First-principles data

Calculations on alpha-MnS with r2SCAN+rVV10 yield a net spin moment of 0.00 Bohr magnetons per atom.
With r2SCAN, we obtain for BaSrHfFePN2H (space group Pmmn) a net spin moment of 0.00 Bohr magnetons per atom.